We ran SOGGA on Ta5Ru6Ni (Immm) and found that its density of states N(E) averaged over approximately EF ± 0.4 eV is 0.685 states/eV per atom.